Formula	Symmetry	Case	Theory	Remark	Result	experimental value
ZnCuO<sub>2</sub>	#166	at 12 GPa	GGA-PBE	-	density of states within about 0.2 eV of the Fermi level 0.511 states/eV per atom; mean Fermi velocity 2.311 10⁵ m/s; spin polarisation near the Fermi level -100 %; largest spin moment on one atom 0.642 μB	-
Ir (iridium)	-	-	GGA-PBE	-	density of states within about 0.2 eV of the Fermi level 0.958 states/eV per atom; mean Fermi velocity 7.620 10⁵ m/s; shear modulus (Hill average) 220.3 GPa; Young's modulus (Hill average) 546.0 GPa; elastic constant C11 583.1 GPa; elastic constant C12 231.9 GPa	shear modulus 210 GPa (fcc, 298 K, annealed), Young's modulus 527 GPa (dynamic), C11 609 GPa, C12 242 GPa (fcc, 298 K)
Cr2SeTe	P4mm	-	GGA-PBEsol	-	density of states within about 0.2 eV of the Fermi level 0.750 states/eV per atom; mean Fermi velocity 2.304 10⁵ m/s; spin polarisation near the Fermi level 63.02 %; largest spin moment on one atom 0.380 μB	-
Nb<sub>2</sub>TiCN<sub>2</sub>	#156	under uniaxial strain of +2.4% in the [11-20] direction, other dimensions fixed	GGA-PBEsol	-	density of states within about 0.2 eV of the Fermi level 0.460 states/eV per atom; energy relative to the unstrained cell 8.684 meV/atom; uniaxial stress, positive in tension 11.48 GPa	-
MgIr<sub>3</sub>N	#221	-	PW91	-	density of states within about 0.2 eV of the Fermi level 0.796 states/eV per atom	-
LiAsSe2	P4/mmm	-	GGA-PBEsol	doubtful	density of states within about 0.2 eV of the Fermi level 0.194 states/eV per atom; mean Fermi velocity 3.769 10⁵ m/s; energy relative to the C2/m structure 60.64 meV/atom	-
TaWS8	P422	-	GGA-PBE	-	density of states within about 0.2 eV of the Fermi level 0.269 states/eV per atom; shear modulus (Hill average) 41.16 GPa; Young's modulus (Hill average) 103.6 GPa; elastic constant C11 128.0 GPa; elastic constant C12 65.37 GPa; elastic constant C13 18.60 GPa	-
Pt2Ni2GeSi3	Pm	-1.6% biaxial strain in the (001) plane	optB88-vdW	-	density of states within about 0.2 eV of the Fermi level 0.257 states/eV per atom	-
Au<sub>5</sub>Sb	#155	(0001) plane strained biaxially by +1.6%	PBE+D3(BJ)	doubtful	density of states within about 0.2 eV of the Fermi level 0.245 states/eV per atom	-
TiCoMoAl	F-43m	-	GGA-PBEsol	-	density of states within about 0.2 eV of the Fermi level 1.173 states/eV per atom; spin polarisation near the Fermi level -9.52 %; largest spin moment on one atom 1.276 μB	-
ThCr2Si2-type Ba122	-	(001) biaxial strain, ε<sub>∥</sub> = +3%, ε<sub>⊥</sub> = 0	GGA-PBEsol	-	density of states within about 0.2 eV of the Fermi level 0.560 states/eV per atom; energy relative to the unstrained cell 21.51 meV/atom; mean in-plane stress, positive in tension 5.809 GPa	-
NbTi<sub>2</sub>HfN<sub>4</sub>	#10	-	LDA	-	density of states within about 0.2 eV of the Fermi level 0.414 states/eV per atom	-